amorphous InGaZnO4 (cooled at 270 K/ps), In atom (neighbours O at 2.04, 2.12, 2.16, 2.20, 2.27 and 2.36 Å; nearest metal Ga at 3.11 Å), defect-free, quenched sample 5 / LAK ΔSCF on r2SCAN geometries (remark: not checked against measurements; a learned potential made the glass) / core-level In 3d binding-energy shift (relative to its element's mean in the defect-free film) -0.20 eV